Calculations on Pd3CuO (Pm-3m) with PBEsol+SOC yield a density of states N(E) averaged over approximately E$_{F}$ ± 0.2 eV of 0.535 states/eV per atom.
With r²SCAN, we obtain for Pb$_{5}$Pt$_{2}$ (R$\bar{3}$m) a density of states N(E) averaged over approximately E$_{F}$ ± 0.2 eV of 0.484 states/eV per atom, a G$_{H}$ of 15.46 GPa, a Young's modulus E in the Hill approximation of 43.07 GPa, a c$_{11}$ of 90.57 GPa, a c$_{12}$ of 57.03 GPa and a c$_{13}$ of 59.52 GPa.
Calculations on Ta3Ga4 (Immm) with BEEF-vdW yield a density of states N(E) averaged over approximately E$_{F}$ ± 0.2 eV of 0.532 states/eV per atom.
With r²SCAN, we obtain for Hf5TeS3 (Cm) a density of states N(E) averaged over approximately E$_{F}$ ± 0.2 eV of 0.456 states/eV per atom.
With LDA+SOC, we obtain for TiHfAsB (P6$_{3}$mc) a density of states N(E) averaged over approximately E$_{F}$ ± 0.2 eV of 0.340 states/eV per atom.
Experiment gives unstrained GaMn3 (D0_22, I4/mmm) an ordered moment of 3.29 μB (for Mn, 2b site, total magnitude, tilted 21 deg from c-axis, neutron diffraction) and a magnetic anisotropy constant of 1 MJ/m³ (298 K). Calculations on D03 GaMn$_{3}$ (+3% biaxial strain in the (111) plane, other dimensions held) with PBEsol yield a density of states N(E) averaged over approximately E$_{F}$ ± 0.2 eV of 1.025 states/eV per atom, a mean magnitude of the group velocity on the Fermi surface of 1.552 10⁵ m/s, a largest on-site spin moment of 2.923 μB, an E$_{MAE}$ (easy axis > 0) of -0.009 meV per atom, a MCA energy density (+ easy axis, − easy plane) of -0.113 MJ/m³ and an orbital moment m$_{orb}$ of the most strongly magnetic element of 0.024 μB.
Calculations on AuMgSb (F$\bar{4}$3m) (-1% biaxial strain in the (001) plane) with r²SCAN yield a density of states N(E) averaged over approximately E$_{F}$ ± 0.2 eV of 0.137 states/eV per atom, a strain energy per atom of 1.382 meV per atom and a direction-averaged in-plane stress σ$_{ip}$ (positive for tension) of -0.919 GPa.
With AM05, we obtain for body-centered tetragonal indium (+1% uniaxial strain along [001]) a density of states N(E) averaged over approximately E$_{F}$ ± 0.2 eV of 0.420 states/eV per atom and a mean magnitude of the group velocity on the Fermi surface of 15.56 10⁵ m/s.
Calculations on Cu$_{4}$Rh$_{3}$Ta$_{3}$ (P3m1) with PBEsol yield a density of states N(E) averaged over approximately E$_{F}$ ± 0.2 eV of 1.028 states/eV per atom.
Calculations on D022 Pd$_{3}$Nb (I4/mmm) (at 8 GPa) with HSE06 yield a density of states N(E) averaged over approximately E$_{F}$ ± 0.2 eV of 0.314 states/eV per atom and a mean magnitude of the group velocity on the Fermi surface of 6.317 10⁵ m/s.
With rev-vdW-DF2, we obtain for fluorite-type germania a density of states N(E) averaged over approximately E$_{F}$ ± 0.2 eV of 0.116 states/eV per atom.
With MS0, we obtain for Zn$_{5}$AgIr$_{2}$ (I4/mmm) (+1% uniaxial strain along [100]) a density of states N(E) averaged over approximately E$_{F}$ ± 0.2 eV of 0.401 states/eV per atom.
Calculations on V2FeCu5 (P-4m2) with PBEsol yield a density of states N(E) averaged over approximately E$_{F}$ ± 0.2 eV of 0.807 states/eV per atom, a degree of spin polarisation around E$_{F}$ of 5.71 % and a largest on-site spin moment of 1.522 μB.
With r²SCAN, we obtain for Nb$_{2}$WGe$_{2}$Si$_{4}$ (C2/m) (+2% uniaxial strain along [001]) a density of states N(E) averaged over approximately E$_{F}$ ± 0.2 eV of 0.260 states/eV per atom, a strain energy per atom of 6.730 meV per atom and a σ$_{uniaxial}$ (tensile > 0) of 7.121 GPa.
Calculations on Al$_{3}$Co$_{4}$Si (P4/mmm) (at 10 GPa) with PBEsol+SOC yield a density of states N(E) averaged over approximately E$_{F}$ ± 0.2 eV of 0.529 states/eV per atom, a largest on-site spin moment of 0.400 μB and a maximum magnitude of the site-projected orbital moment of 0.012 μB.
With MGGAC, we obtain for AlRu$_{3}$YAs (P$\bar{6}$m2) (remark: doubtful) a density of states N(E) averaged over approximately E$_{F}$ ± 0.2 eV of 0.806 states/eV per atom.
Calculations on Tl4SSe (C2/m) (-0.8% biaxial strain in the (010) plane) with r²SCAN+rVV10 yield a density of states N(E) averaged over approximately E$_{F}$ ± 0.2 eV of 0.064 states/eV per atom.
With PBEsol, we obtain for Mg2Sc2Mn (I4/mmm) a density of states N(E) averaged over approximately E$_{F}$ ± 0.2 eV of 0.826 states/eV per atom, a degree of spin polarisation around E$_{F}$ of -44.88 %, a G$_{H}$ of 31.00 GPa, a Young's modulus E in the Hill approximation of 79.19 GPa, a c$_{11}$ of 119.0 GPa and a c$_{12}$ of 38.04 GPa.
Calculations on Al$_{2}$NiIr$_{2}$MnHf$_{2}$ (P$\bar{4}$m2) with BLYP yield a density of states N(E) averaged over approximately E$_{F}$ ± 0.2 eV of 0.500 states/eV per atom.
Calculations on RuZr$_{2}$Si$_{2}$ (Immm) with r²SCAN yield a density of states N(E) averaged over approximately E$_{F}$ ± 0.2 eV of 0.514 states/eV per atom.
Calculations on Au$_{6}$LaSi$_{2}$ (P4/mmm) (+1.6% biaxial strain in the (001) plane, other dimensions held) with r²SCAN yield a density of states N(E) averaged over approximately E$_{F}$ ± 0.2 eV of 0.363 states/eV per atom, a strain energy per atom of 6.536 meV per atom and a direction-averaged in-plane stress σ$_{ip}$ (positive for tension) of 3.373 GPa.
With r²SCAN, we obtain for AlAuO$_{2}$ (I$\bar{4}$2d) (on the lattice of AgAlO2) a density of states N(E) averaged over approximately E$_{F}$ ± 0.2 eV of 0.394 states/eV per atom.
With PBEsol, we obtain for Lu3C2 (P-3m1) a density of states N(E) averaged over approximately E$_{F}$ ± 0.2 eV of 0.556 states/eV per atom, a G$_{H}$ of 35.87 GPa, a Young's modulus E in the Hill approximation of 90.25 GPa, a c$_{11}$ of 188.9 GPa, a c$_{12}$ of 47.85 GPa and a c$_{13}$ of 16.10 GPa.
Calculations on ruthenium monosilicide (P6$_{3}$/mmc) with LDA yield a density of states N(E) averaged over approximately E$_{F}$ ± 0.2 eV of 0.552 states/eV per atom.